Computed values

crystal & space group & system & method & remark & result \\
\hline
amorphous InGaZnO$_{4}$ with one O atom replaced by F & - & at an O site originally bonded to In at 2.06 Å, Zn at 2.16 Å, In at 2.21 Å, In at 2.24 Å, Fermi level at the conduction band minimum, against ½F2 and ½O2 & HISS & a learned potential made the glass; not checked against measurements; one site in one model; includes a lasting rearrangement of the glass & ΔE$_{f}$ (charge -1) 1.55 eV \\
the gas-phase dissociation RuH(PF3)3⁺ → Ru(PF3)3 + H⁺ & - & - & ωB97M-V//ωB97X-D3(BJ) & not checked against measurements; a ground state's spin is unsure & dissociation energy D_0 9.09 eV \\
monoclinic (P21/c) Hf$_{0.5}$Zr$_{0.5}$O$_{2}$ where Y and Ce occupy 6.25% and 3.12% of the cation sites and compensating vacancies occupy 1.56% of the O sites & - & stress-free, one quasi-random Zr15Hf14Y2CeO63 cell & r²SCAN+rVV10 & - & ⟨ε^S⟩, static relative permittivity 18.6; smallest eigenvalue of the static ε$_{r}$ tensor at zero strain change 15.9; intermediate principal low-frequency dielectric constant at constant strain, ionic plus electronic 19.2; largest principal low-frequency dielectric constant, clamped (fixed strain) 20.9 \\
monolayer WS$_{2}$ with an adsorbed Mo_5 cluster & - & unreacted with the surface & r²SCAN+rVV10 & this method missed its lab check; rests on an intact structure that is metastable against reacting with the surface & energy of the heaped or upright form less the flat-lying form -1.75 eV \\
ZnO & - & Sb atom occupying a Zn lattice site (Sb$_{\mathrm{Zn}}$), charge +2, spin 1/2, about C3v symmetry, nucleus: Zn with 4 O at 1.93 to 2.11 Å, 3.31 Å from the atom with the most spin, mean of 3 alike & HSE06 & this charge is never the stable one; the isotropic part lacks core polarization & isotropic part of the zinc-67 hyperfine coupling -0.47 MHz; axial hyperfine parameter b(⁶⁷Zn) (where A∥ = a + 2b) 0.31 MHz \\
[Cd(C$_{2}$H$_{3}$N$_{3}$)(H$_{2}$O)$_{5}$]²⁺(aq) & - & octahedral, singlet, ligand bound by 1 ring N, protonated at ring N; ligand, in any protonation state: 1,2,4-triazole & B3LYP-D4/C-PCM with no outer waters & - & highest vibrational wavenumber in the harmonic approximation 3830 cm^-1 \\
uncovered (111) face of copper & - & C atom (bonded to 3 F and C; one of 2 alike) of intact adsorbed hexafluoroacetylacetone (enol), coverage 1.14 per nm² & PBEsol ΔSCF on r²SCAN+rVV10 geometries & its lab check passed, but had no case like this & C 1s BE (vs. E$_{F}$, one-point calibration to experiment) 291.05 eV \\
amorphous indium gallium zinc oxide with an atomic ratio of In:Ga:Zn = 2:2:1 & - & O atom (bonded to 1 In, 1 Ga and 2 Zn at 1.90 to 2.26 Å), defect-free, quenched sample 1 & r²SCAN with semicore states & such values missed their lab check; a learned potential made the glass; the sign means little, as η is near 1 & oxygen-17 quadrupolar coupling C_Q -2.28 MHz \\
C40 NbSi2 & P6222 & r2SCAN structure & r²SCAN & - & v$_{F}$ (Fermi-surface average) 4.91 ×10⁵ m/s \\
NiSi$_{2}$ & No. 225 & freestanding 0.62-nm-thick (111)-oriented thin film, 6 atomic layers, both faces Si-terminated and cut 0.78 Å above the next Ni layer, with 8 F atoms/nm² adsorbed in an ordered layer on the top face & PBEsol on rescaled r²SCAN geometries & not checked against measurements & surface binding energy per adsorbed F atom with respect to ½ F$_{2}$ (negative if favourable, not ZPE-corrected) -3.98 eV \\
isolated B atom on a suspended pristine bilayer of hexagonal SiO$_{2}$ & - & at its deepest site & r²SCAN+rVV10 & - & distance from the centre plane of the sheet 0.00 Å; AIM atomic charge q(B) 0.01 e; magnetic moment in the PAW sphere of B 0.42 μB; shortest distance between the guest B and the O atoms of the sheet 2.98 Å; shortest distance between the guest B and the Si atoms of the sheet 3.42 Å; maximal single-atom displacement in the host sheet 0.05 Å \\
SiCl$_{3}$N(C(CH$_{3}$)(NCH$_{3}$))(CH$_{3}$)* → SiCl$_{2}$N(C(CH$_{3}$)(NCH$_{3}$))(CH$_{3}$)* + Cl* on the Si-terminated CoSi$_{2}$(111) surface & - & - & harmonic transition-state theory on RPBE//rev-vdW-DF2 & a lower, chelated state may have been missed; the saddle is mainly another motion than the bond's breaking; the reactant is unbound in this method, so this means little & log₁₀ of the forward rate constant k$_{f}$ (s⁻¹) at 200 °C 6.0; log₁₀ of the forward rate constant k$_{f}$ (s⁻¹) at 300 °C 7.3; log₁₀ of the forward rate constant k$_{f}$ (s⁻¹) at 400 °C 8.2 \\
conversion of surface-bound Al(CH3)2 and RuCl2(CO)3 into surface-bound Al(CH3)2Cl and RuCl(CO)3 on Ru(0001) & - & - & rev-vdW-DF2 & this method puts whole depositions too far uphill & reaction energy with each species adsorbed separately -0.41 eV \\
amorphous SiO$_{2}$ surface with 2.1 trimethylsiloxy and 2.1 OH groups per nm² & - & band of the antisymmetric Si-O stretch of O bonded to two Si (the 2nd highest in wavenumber of 3 such; one mode per cell), 1.5 nm² cell & rev-vdW-DF2 & such values missed their lab check in r2SCAN+rVV10; one small patch, and a learned potential made the glass & harmonic wavenumber 1040 cm^-1 \\
gas-phase fragmentation of Ni(CO) into atomic nickel and CO & - & - & r²SCAN-D4//ωB97X-D3(BJ) & not checked against measurements; the double hybrid and the other functionals disagree; an electronic state is unsure & BDE at 0 K 2.03 eV \\
gaseous GeMe3(NMe2) & - & name: (dimethylamino)trimethylgermane & ωB97M-V//ωB97X-D3(BJ) & not checked against measurements & IE_v 7.85 eV; adiabatic ionization energy (AIE) 7.22 eV \\
Ca and Si co-doped wurtzite AlN (8.33% and 8.33% of cation sites, respectively) & - & (0001) film at +3% biaxial strain, one quasi-random Al40Ca4Si4N48 cell, lowest unconstrained path found for polarization reversal in 48 formula units & r²SCAN+rVV10 & - & cell volume per cation at the saddle point 22.46 Å³; c/a (TS) 1.532; calculated VBM–CBM gap (at the transition state) 3.2 eV \\
dimethylaluminum chloride on clean NiO(100) & - & coverage 0.73 per nm², intact & RPBE-D3//r²SCAN+rVV10 & not checked against measurements; no Hubbard U & adsorption energy relative to half a free dimethylaluminum chloride molecule, [AlMe2Cl]2 -1.62 eV \\
Al$_{2}$O$_{3}$ (amorphous, 7.2 surface OH per nm²) & - & O atom (in a molecule with no bond to the surface; bonded to Ru; one of 4 alike) of intact adsorbed RuO4, coverage 0.90 per nm² & r²SCAN on r²SCAN+rVV10 geometries & one small patch, and a learned potential made the glass; the surface is metastable, as it has a lower form & initial-state Bader charge of O (no core hole) -0.56 e; max–min spread in initial-state O 1s chemical shifts among like atoms 0.11 eV \\
TaHBr$_{4}$(a) + H(a) → TaBr$_{4}$(a) + H$_{2}$(a) on Al$_{3}$Ta(110) (Al-terminated) & - & - & harmonic transition-state theory on r²SCAN+rVV10//rev-vdW-DF2 & the same calculation in rev-vdW-DF2 missed its lab check on barriers & log10 of the forward rate constant in site⁻¹ s⁻¹ at 200 °C and unit coverages 0.3; log10 of the forward rate constant in site⁻¹ s⁻¹ at 300 °C and unit coverages 2.6; log10 of the forward rate constant in site⁻¹ s⁻¹ at 400 °C and unit coverages 4.2; log10 k$_{b}$ (s⁻¹ per site, unit coverages) at 300 °C -1.6 \\
(Al, Ce)-codoped Hf$_{0.5}$Zr$_{0.5}$O$_{2}$ in the antipolar Pbca structure (6.25% and 3.12% cation substitution, respectively, with compensating vacancies at 1.56% of O sites) & - & stress-free, one quasi-random Zr15Hf14Al2CeO63 cell & LDA & not checked against measurements & energy relative to the polar orthorhombic Pca2_1 phase -9.3 meV per formula unit \\
gas-phase dissociation ZnCl(dmae) → ZnCl + dmae & - & dmae: 2-dimethylaminoethoxo & ωB97M-V//ωB97X-D3(BJ) & not checked against measurements & BDE at 0 K 4.23 eV \\
Si(100)-(2×1), with one H on each dimer atom, then modified (added HCl: 0.8 per nm²) & - & recoil ejection of SiH2 from the surface, kick along the outward normal to the group SiH2 as a whole, which has 2 Si-Si bonds to the surface and whose Si lies 1.78 Å below the highest atom, 1.18 nm² cell at 0 K & r²SCAN & - & mean length of its Si-Si bonds to the surface (before the kick) 2.35 Å; mean Si-H bond length within the group (before the kick) 1.48 Å; pre-recoil total Bader charge of the fragment 0.04 e \\
the gas-phase reaction GeCl4 + H2O → GeCl3(OH) + HCl & - & - & r²SCAN-D4//PBE0-D3(BJ) & not checked against measurements; the barrier from the reactants' complex may be much higher & ΔH^‡ at 298 K for one step, referenced to isolated reactants 76.9 kJ mol⁻¹ \\
bare, unpassivated (110) NiAl & - & Ta atom (bonded to 5 F, and to Ni of the surface) of intact adsorbed TaF5, coverage 1.08 per nm² & RPBE ΔSCF on r²SCAN+rVV10 geometries & not checked against measurements; less sure for a transition metal in a compound & work-function-corrected Ta 4f7/2 binding energy shift vs. Ta with 5 bonded F neighbours in TaF$_{5}$ vapour (Φ of the adsorbate-free surface added) -5.18 eV \\
CsK2 & P63/mmc & r2SCAN structure & HSE06 & - & ρ₀λ product along a (constant mean free path approximation) 38.8 ×10⁻¹⁶ Ω m²; ρλ along the c axis at constant λ 34.8 ×10⁻¹⁶ Ω m²; product of bulk resistivity and electron mean free path ρ$_{0λ}$ (constant λ, conductivity averaged over directions) 37.4 ×10⁻¹⁶ Ω m² \\
Ti at the Al(111)/Ti-terminated TiN(111) coincidence interface & - & substituting for Al 3.6 Å from the interface plane, one solute atom per 0.90 nm², matched at 13:12 surface cells, rotated by 16.1°, TiN strained by -1.7% and -1.7% & r²SCAN & not checked against measurements; an idealized interface, with no sites tried inside the TiN; may depend on the cell's size & energy of the segregated solute minus that of the solute on a substitutional site in bulk Al 0.30 eV \\
gaseous isopropanol (iPrOH) & - & C atom (bonded to H, O and 2 C), isolated molecule & HSE06 ΔSCF on r²SCAN+rVV10 geometries & - & E$_{B}$(C 1s) (E$_{vac}$ = 0, calibrated to one experimental line) 292.30 eV; C 1s core-level shift with respect to C bound to 4 H atoms in gaseous CH$_{4}$ 1.46 eV \\
interstitial C at the coincidence interface of Al$_{3}$Sc(111) with N-terminated WC-type TaN(0001) & - & one solute atom per 0.87 nm², matched at 1:4 surface cells, rotated by 0°, TaN strained by -1.6% and -1.6% & r²SCAN & this method missed its lab check; an idealized interface, with no sites tried inside the TaN; the conductor would break within itself first; the fracture surfaces are metastable & Rice-Wang change in work of separation per solute atom, solute on the Al$_{3}$Sc fracture surface (negative if embrittling) -0.92 eV; change in work of separation per unit area, solute on the Al$_{3}$Sc fracture surface -0.17 J/m^2 \\
the gas-phase dissociative electron attachment e⁻ + SiCpF2 → SiF2 + Cp⁻ & - & - & r²SCAN-D4//ωB97X-D3(BJ) & not checked against measurements & reaction threshold energy from thermochemistry at 0 K -0.49 eV \\
gas-phase dissociative ionization e⁻ + InMeF2 → InF2 + CH3⁺ + 2 e⁻ & - & - & CCSD(T)//ωB97X-D3(BJ) & not checked against measurements & reaction threshold energy from thermochemistry at 0 K 12.56 eV \\
amorphous indium-zinc oxide (2:1 In:Zn) & - & H atom (of a hydroxyl; nearest O at 1.011 and 1.54 Å; its O has Zn at 2.00 Å (which has 4 O), In at 2.18 Å (6 O), In at 2.26 Å (6 O)) at interstitial H (charge +1; as a hydroxyl; nearest metals Zn at 2.3 Å, In at 2.6 Å, In at 2.7 Å, In at 2.8 Å and In at 2.8 Å) & LAK on r²SCAN geometries & such values missed their lab check, which had only other elements; a learned potential made the glass & ²H quadrupolar coupling constant (C_Q) 0.162 MHz; asymmetry parameter of the nuclear quadrupole interaction 0.09 \\